Formula, System, Method, Remark, "Common logarithm of the rate constant of the back reaction in s⁻¹ per site, at 300 °C and unit coverages"
the reaction Si2H6* → 2 SiH3* on Ru(0001) precovered with 2.5 acac per nm², "1.59 nm² cell, acac: acetylacetonate", harmonic transition-state theory on optB88-vdW//rev-vdW-DF2, the same calculation in rev-vdW-DF2 missed its lab check on clean surfaces' barriers, 6.2
dissociation of adsorbed CH3CH2I into adsorbed C2H5 and I on Cl-precovered Ir(111) (7.8 Cl atoms per nm²), slab cell with a surface area of 1.03 nm², harmonic transition-state theory on r²SCAN+rVV10//rev-vdW-DF2, "the same calculation in rev-vdW-DF2 missed its lab check on clean surfaces' barriers; the layer rearranges into a higher form than its reference, and a lower one may exist; the barrier may be too high, as the path starts above the reactants' lowest state; the search may have missed a lower arrangement of the layer; a lower path, on which other bonds change too, may exist", -4.1
the reaction RhCl(CO)* → RhCl* + CO* on Rh(211) precovered with 5.6 CO per nm², 1.07 nm² cell, harmonic transition-state theory on r²SCAN+rVV10//rev-vdW-DF2, the same calculation in rev-vdW-DF2 missed its lab check on clean surfaces' barriers; the saddle has no imaginary mode on a rigid slab; the saddle is mainly another motion than the bond's breaking; the slab's lower magnetic state isn't used, 11.1
SiH2I2* → SiH2I* + I* step on Si-terminated CoSi2(111) at a CH2CHCH2 precoverage of 6.3 nm⁻², slab cell with a surface area of 1.12 nm², harmonic transition-state theory on RPBE//rev-vdW-DF2, "the surface itself rearranges; the layer rearranges into a higher form than its reference, and a lower one may exist; the search may have missed a lower arrangement of the layer; a lower path may have been missed; no saddle, and the path may rise further", 13.1
the reaction SiH4* → SiH3* + H* on Mo(321) precovered with 5.4 Si per nm², 1.11 nm² cell, harmonic transition-state theory on rev-vdW-DF2, this method missed its lab check on clean surfaces' barriers; an adsorbed state may be short-lived, 4.8
SiHCl3* → SiHCl2* + Cl* on Co/Si-terminated CoSi(100) with 1.9 EtCp/nm² preadsorbed, slab cell with a surface area of 1.56 nm², harmonic transition-state theory on r²SCAN+rVV10//rev-vdW-DF2, the same calculation in rev-vdW-DF2 missed its lab check on clean surfaces' barriers; DFT didn't follow the whole path; the slab's lower magnetic state isn't used, -1.6
"splitting of surface-bound SiH2CH3 into surface-bound SiHCH3 and one hydrogen adatom on the nickel/silicon-terminated (010) face of NiSi (b the shortest axis, c the longest)", -, harmonic transition-state theory on optB88-vdW//rev-vdW-DF2, "the same calculation in rev-vdW-DF2 missed its lab check on barriers; the path may not begin at the reactant's pose; no saddle, as the path falls straight to the products", 7.3
reaction MoCp2* → Mo(cyclo[CCHCHCHCH])(Cp)* + H* on Mo/Si-terminated tetragonal MoSi2(110), -, harmonic transition-state theory on optB88-vdW//rev-vdW-DF2, "the same calculation in rev-vdW-DF2 missed its lab check on barriers; an adsorbate's ring lies on the surface, and has nearly left its metal", 7.6
"Al(CH3)3* → Al(CH3)2* + CH3* over IrAl(110) terminated by Al and Ir, F precoverage 9.8 nm⁻²", slab cell with a surface area of 1.02 nm², harmonic transition-state theory on optB88-vdW//rev-vdW-DF2, "the same calculation in rev-vdW-DF2 missed its lab check on clean surfaces' barriers; the surface itself rearranges; an adsorbed state may be short-lived; the layer rearranges into a higher form than its reference, and a lower one may exist; the layer has a lower arrangement that the search missed; the search may have missed a lower arrangement of the layer; may include a further rebuilding of the surface; an earlier saddle may be higher", 2.5
surface reaction AlH(CH3)2I* → Al(CH3)2I* + H* over θ-CuAl2(101) (Al/Cu termination), -, harmonic transition-state theory on r²SCAN+rVV10//rev-vdW-DF2, "the same calculation in rev-vdW-DF2 missed its lab check on barriers; an adsorbate has partly split; the barrier may be far too high, as the path may not begin at the reactant's lowest pose; the path may not begin at the reactant's pose; no saddle was found on the path", 10.3
reaction Si2H6* → 2 SiH3* on Ni-terminated δ-Ni2Si(100) (axes b < a < c) precovered with 13.4 Si per nm², slab cell with a surface area of 1.05 nm², harmonic transition-state theory on RPBE//rev-vdW-DF2, the surface itself rearranges, -10.7
reaction Al(C2H5)* + H* → Al* + C2H6* on Al/Cu-terminated η2-CuAl(001) (axes b < c < a), -, harmonic transition-state theory on r²SCAN+rVV10//rev-vdW-DF2, the same calculation in rev-vdW-DF2 missed its lab check on barriers, 0.9